| compound | symmetry | case | experiment | method | remark | result |
|---|---|---|---|---|---|---|
| BaINaO₆Sr | F-43m | - | - | mBJ | doubtful | direction-averaged hole mass m_h (harmonic mean) 2.422 m₀ |
| BeCd₄Se₅ | R3m | - | - | PET-MAD-S 1.6 (machine-learned potential) | without LO-TO splitting | highest phonon wavenumber at q = 0 (without LO–TO splitting) 534 cm⁻¹ |
| CuCo5 | P-62m | - | - | AM05 | - | net magnetic moment μ 1.3 Bohr magnetons per atom |
| BiISr₂ | R-3m | - | - | BLYP | - | volume per atom 45 Å³/atom |
| AsBaPt₂ | I-42d | pressure: 0.5 GPa | - | DFT (PBEsol) | - | volume per atom 27 Å³/atom |
| CsNaO₄Os | I-4 | - | - | r2SCAN meta-GGA | - | wavenumber of the lowest-lying optical phonon at the Brillouin zone centre (negative if imaginary) 71.12 cm⁻¹; average ε_∞ 2.451; polarization-averaged long-wavelength refractive index 1.566 |
| CuIr₂Zn | P4mm | - | - | DFT (PBEsol) | doubtful: it relaxed to a cell whose proportions differ from the given one's by over 8% | DOS near E_F (about ±0.4 eV) 0.719 states/eV per atom |
| AuBiO₄ | I-4 | - | - | HSE06 hybrid DFT | - | theoretical direct gap E_g,dir 2.528 eV |
| perovskite InLaO₃ | - | -1.5% [100] uniaxial strain | - | r2SCAN+D4 | - | theoretical direct gap E_g,dir 3.518 eV |
| CrSi2 | Fddd | - | CrSi2 (hexagonal): band gap = 0.35 eV (indirect, optical measurements) | HSE06 hybrid DFT | - | theoretical band gap E_g 0.8 eV |
| CuSnZr | P6₃mc | - | - | r2SCAN meta-GGA | - | wavenumber of the lowest-lying optical phonon at the Brillouin zone centre (negative if imaginary) 92.94 cm⁻¹ |
| La2CoNiO6 | R-3 | +2.4% shear strain between [11-20] and [1-100] | - | HISS | - | maximum site-projected spin moment 1.695 μB; E_strain 1.557 meV/atom; σ_shear 1.883 GPa |
| MgZn₅ | P-6m2 | fixed MgAl₅ cell | unstrained MgZn5 (phase not stated): band gap = 0 eV (metallic, no gap) | PBEsol+D3 | - | theoretical band gap E_g 0.0 eV |
| Cd₆S₂SeTe₃ | P1 | - | - | SevenNet-l3i5+D3(BJ) (machine-learned potential) | - | bulk modulus B 47 GPa |
| AlB₂GaN₄ | Amm2 | (001) plane strained biaxially by -0.75% | - | DFT (PBEsol) | - | E_strain 1.556 meV/atom; direction-averaged in-plane stress σ_ip (positive for tension) -3.687 GPa |
| NaSe₂Ta | P-6m2 | - | - | r2SCAN meta-GGA | - | cell length a 3.535 Å; c-axis lattice parameter 7.510 Å; ρ_calc 7.394 g/cm³; ⟨d_NN⟩ 2.700 Å |